{"formula": "Sc6CoAl3", "sg": "P21/m", "xc": "r²SCAN", "Fermi-level density of states [per eV per atom]": 0.65}
{"formula": "ScAgSb2", "sg": "P4/nmm", "xc": "r²SCAN", "Fermi-level density of states [per eV per atom]": 0.30}
{"formula": "PtY8Te4S3", "sg": "#166", "xc": "r²SCAN+rVV10", "Fermi-level density of states [per eV per atom]": 0.39}
{"formula": "CuZrAs2", "sg": "#129", "xc": "r²SCAN", "Fermi-level density of states [per eV per atom]": 0.44}